First-principles data

triclinic C10H12CoN2O8P2 [P-1, triclinic]
functional: r²SCAN+rVV10
hull distance: 145 meV/atom
cohesive energy Ec: 5.02 eV/atom
mass density: 1.95 g/cc

cubic GaZnAuAg [F-43m, cubic]
functional: DFT-r2SCAN
L*: 88
CIELAB red-green coordinate a*: 0.00
color parameter b*: 1
CIELAB chroma C*: 1

CaPt2In7 [I4/mmm]
functional: DFT-r2SCAN
interband imaginary permittivity ε″ at 3 eV: 10
interband imaginary permittivity ε″ at 5 eV: 5.6

orthorhombic ordered Sr0.5Ca2.5Mg [Immm, orthorhombic]
functional: DFT-r2SCAN
normalized volume derivative of the magnetic moment, (V/M)(dM/dV): 1.83
hydrostatic bulk modulus: 18.1 GPa

In2HfF6 [P-3m1]
functional: DFT-r2SCAN
enthalpy of formation: -3.07 eV/atom

KBCF6 [P21/c]
functional: DFT-r2SCAN
energy spacing of the two uppermost valence bands: 0.00 eV

orthorhombic BiCu3O8Se2Cl [Pmmn, orthorhombic]
functional: DFT-HSE06
calculated bandgap: 3.27 eV

hexagonal Zn4PdHf [P6/mmm, hexagonal]
functional: DFT-r2SCAN
interband imaginary permittivity ε″ at 3 eV: 13
interband imaginary permittivity ε″ at 5 eV: 8.0

hexagonal Au3Ag [P6_3/mmc, hexagonal]
functional: DFT-r2SCAN
plasma frequency: 7.60 eV
vF,rms: 11.7 ×10⁵ m/s
bulk resistivity × electron mean free path: 10.8 ×10⁻¹⁶ Ω m²
ħω_p,min: 7.40 eV
maximum Drude plasma frequency: 7.98 eV
ρ0λ along the best axis: 10.2 ×10⁻¹⁶ Ω m²

orthorhombic AlTm [Pbcm, orthorhombic]
functional: DFT-r2SCAN
intensity reflection coefficient at 450 nm: 52 %
intensity reflection coefficient at 550 nm: 55 %
intensity reflection coefficient at 633 nm: 58 %
intensity reflection coefficient at 650 nm: 59 %

monoclinic AlGa6Zn [C2/m, monoclinic]
functional: DFT-r2SCAN
NN Ga–Ga separation: 2.61 Å
nearest-neighbour bond length d(Zn–Ga): 2.66 Å
nearest-neighbour bond length d(Ga–Al): 2.67 Å

SrAu11Zn [C2/m]
functional: DFT-r2SCAN
electronic DOS at the Fermi energy: 0.27 per eV per atom